Calculated properties

Q: What does SCAN give for AgBiTe2 (I-42d) (remark: doubtful: it includes the strain energy of another functional's geometry)?
A: The formation energy is 0.00 eV atom⁻¹.

Task: estimate the HSE06 result for MgRuIn (Amm2).
Answer: formation energy -0.14 eV atom⁻¹

Q: What does r²SCAN give for CdPb2Br6 (R-3m) (remark: doubtful: it includes the strain energy of another functional's geometry)?
A: The formation energy is -1.16 eV atom⁻¹.

Q: What does r²SCAN give for Pd4Ag3Al (I4/mmm)?
A: The formation energy is -0.33 eV atom⁻¹.

Q: What does r²SCAN give for Mg3HfSe2Br6 (P21/c) (remark: doubtful: it includes the strain energy of another functional's geometry)?
A: The formation energy is -1.55 eV atom⁻¹.

Q: What does HSE06 give for In3B2SbAs4 (Imm2) (remark: doubtful: it includes the strain energy of another functional's geometry)?
A: The formation energy is 0.12 eV atom⁻¹.

Q: What does PET-OMat-S (machine-learned potential) give for BaSm2Se3 (P-3m1)?
A: The formation energy is -1.87 eV atom⁻¹.

Q: What does HSE06 give for Sr2TeSe2 (I4/mmm)?
A: The formation energy is -1.67 eV atom⁻¹.

Q: What does HSE06 give for ZrMnRhGe (F-43m)?
A: The formation energy is -0.33 eV atom⁻¹.

Q: What does r²SCAN give for Hf3BN2 (Immm)?
A: The formation energy is -1.64 eV atom⁻¹.

Q: What does optB86b-vdW give for CaLaAuCu (F-43m)?
A: The formation energy is -0.50 eV atom⁻¹.

Q: What does PBEsol give for SrGeBr6 (R-3m)?
A: The formation energy is -1.21 eV atom⁻¹.

Task: estimate the PET-OMat-S (machine-learned potential) result for CoNi2Ge (P4/mmm).
Answer: formation energy -0.19 eV atom⁻¹

Task: estimate the rVV10 result for Re2SSeTe2 (R3m).
Answer: formation energy 0.07 eV atom⁻¹

Q: What does MACE-MPA-0+D3(BJ) (machine-learned potential) give for Hg2Zn5Se7 (I-4m2)?
A: The formation energy is -0.54 eV atom⁻¹.

Task: estimate the AM05 result for Sc2BiSbO8 (Cmmm) (remark: doubtful: it includes the strain energy of another functional's geometry).
Answer: formation energy -2.11 eV atom⁻¹